First-principles data

When a Ga substitutional on In (Ga_In) in bixbyite In2O3 [#206] (charge +1, spin 1/2, on the In site with 6 O at a mean 2.18 Å, about C1 symmetry, nucleus: In with 6 O at 2.11 to 2.34 Å, 2.34 Å from the atom with the most spin) is calculated with DD-PBE0 on HSE06 geometries, the NQCC of ¹¹⁵In is 201 MHz and the net spin within the atom's Voronoi cell is -0.005 electrons.